Measurements on undoped MgSiO3 (enstatite, Pbca) find a band gap of 8.8 eV (300 K, normal-incidence specular reflectance). A nitrogen substitutional on oxygen (site 2 of 3) in MgSiO₃ (magnesium metasilicate) in C2/m (1 out of 18) was studied in LAK, where its calculated widest gap near the Fermi level equals 3.313 eV and its calculated gap between filled and empty levels equals 1.925 eV.

In the lab, SiO2 (quartz, P3121) shows a band gap of 9.0 eV (approximate). coesite (silicon(IV) oxide) in C2/c was studied in HSE06@PBE, where its calculated widest gap near the Fermi level equals 7.429 eV and its calculated gap between filled and empty levels equals 7.429 eV.